PET-OMat-S (machine-learned potential) predicts that AsC3Ti4 [P63/mmc, No. 194] has a bulk elastic modulus of 198 GPa.
DFT (r2SCAN) gives AsGa5N2P2 [Imm2, No. 44] a mean atomic volume of 17 Å^3/atom.
r2SCAN+SOC gives Al3La2Pt4Si [P-4m2, No. 115] a DOS within ~0.4 eV of E_F of 0.552 states/eV per atom.
hybrid DFT (HSE06) gives ordered Cd0.75Zn0.25S [P-4m2, No. 115] a computed largest eigenvalue gap in the neighborhood of the Fermi level of 2.275 eV and a computed energy gap between occupied and unoccupied states of 2.275 eV.
DFT (r2SCAN) predicts that a neutral vanadium self-interstitial in KO8S2V [C2/m, No. 12] (36 atoms/cell) has a total magnetization of the cell of 11 μB and a highest spin moment of any atom of 2.393 μB.
DFT-PBEsol gives aluminum replacing germanium (Al_Ge) in a sheet of GeSe (dopant: Al, 3.7%) (remark: doubtful) an EA of 3.8 eV.
hybrid DFT (HSE06) predicts that the (11-20) surface of Sc4SnBiN2 [P-6m2] (6.6 Å film) has a computed band-gap energy of 0.0 eV.
hybrid DFT (HSE06) gives a neutral tellurium vacancy defect (Vac_Te) (site 1 of 4) in Cd6MgSe3Te4 [R3m, No. 160] (42 atoms/cell) a computed largest eigenvalue gap in the neighborhood of the Fermi level of 1.250 eV and a computed energy gap between occupied and unoccupied states of 1.250 eV.
DFT (r2SCAN) predicts that zirconium replacing gallium (Zr_Ga) in chalcopyrite AgGaS2 [I-42d, No. 122] (dopant: Zr, 10%) has a total magnetization of the cell of 0.926 μB and a highest spin moment of any atom of 0.462 μB.
DFT-PBEsol gives a neutral Ru-on-Al antisite in RuPdGaAl [Pmmm] (32-atom cell) a DOS within ~0.4 eV of E_F of 0.441 states/eV per atom.
PBEsol+DMFT gives a neutral oxygen vacancy defect (Vac_O) in Cu2LuO4 [I41/a, No. 88] (28 atoms/cell) a max. long-lived d moment (PM state) of 0.543 μB and a largest instantaneous d-shell magnetic moment of 0.897 μB.
DFT (r2SCAN) gives the (100) surface of monoclinic HfO2 [P21/c] (5.0 Å film) a valence band maximum below the vacuum level of 7.6 eV.